[rev-vdW-DF2] unfunctionalized RuO2(110), ordered monolayer of the amine C6H7N (R-NH2 → RNH2*, R = phenyl), 2.55 molecules/nm², 1 per cell (remark: this kind of calculation missed its lab check; r2SCAN+rVV10's magnetism here may be an artefact; such changes were mostly too negative; without spin, though the layer may be magnetic): change in work function on coating = -1.45 eV
[optB88-vdW on rev-vdW-DF2 geometries] (111) face of bare nickel, ordered monolayer of the thiol C11H24OS (R-SH → RS* + ½ H2, R = 11-hydroxyundecyl), 4.81 molecules/nm², 1 per cell (remark: this kind of calculation missed its lab check; such changes were mostly too negative; noisy by about 0.05 eV): change in work function on coating = -2.59 eV
[optB88-vdW on rev-vdW-DF2 geometries] (111) face of bare rhodium, ordered monolayer of the sulfonic acid C4H10O3S (R-SO3H → RSO3* + ½ H2, R = butyl), 3.22 molecules/nm², 1 per cell (remark: this kind of calculation missed its lab check; such changes were mostly too negative; noisy by about 0.05 eV): change in work function on coating = -2.13 eV
[rev-vdW-DF2] unfunctionalized ZrN(100), ordered monolayer of the thiol C4H10S (R-SH → RS* + ½ H2, R = butyl), 3.82 molecules/nm², 2 per cell (remark: this kind of calculation missed its lab check; such changes were mostly too negative): change in work function on coating = 0.78 eV
[rev-vdW-DF2] (111) face of bare platinum, ordered monolayer of the phosphonic acid C8H19O3P (R-PO(OH)2 → RPO3* + H2, R = octyl), 5 molecules/nm², 1 per cell (remark: this kind of calculation missed its lab check; such changes were mostly too negative): change in work function on coating = -1.78 eV
[BEEF-vdW on rev-vdW-DF2 geometries] (111) face of bare aluminum, ordered monolayer of the carboxylic acid C12H24O3 (R-COOH → RCOO* + ½ H2, R = 11-hydroxyundecyl), 4.84 molecules/nm², 1 per cell (remark: this kind of calculation missed its lab check; such changes were mostly too negative; a thicker slab binds a little more weakly; its size may be too small, as electrons may leak into the layer): change in work function on coating = -2.32 eV
[optB88-vdW on rev-vdW-DF2 geometries] diamond(111), with one H on each top C atom, ordered monolayer of the alkyne C10H18 (C-H* + R-C≡CH → C-CH=CHR*, R = octyl), 4.56 molecules per nm², 1 per cell (remark: this kind of calculation missed its lab check; such changes were mostly too negative): change in work function on coating (the step in the vacuum level, with no band bending) = -0.47 eV
[rev-vdW-DF2] (0001) face of bare cobalt, ordered monolayer of the thiol C18H38S (R-SH → RS* + ½ H2, R = octadecyl), 3.81 molecules/nm², 1 per cell (remark: this kind of calculation missed its lab check; such changes were mostly too negative): change in work function on coating = -1.78 eV